Calculated properties

Task: estimate the r2SCAN+rVV10 shifted to the HSE06 gap result for CH7N7O4 (Pc).
Answer: index of refraction at 589 nm along a principal axis tilted 18° from a 1.49, b-axis refractive index at 589 nm 1.84 and index of refraction at 589 nm for light polarized 13° from the c-axis 1.87

Task: estimate the r2SCAN+rVV10 shifted to the HSE06 gap result for RbSb2S4 (P-1).
Answer: index of refraction at 589 nm along a principal axis tilted 18° from a 2.79, index of refraction at 589 nm for light polarized 28° from the c-axis 3.20 and refractive index for 589 nm light polarised at an angle of 20° to the b-axis 3.24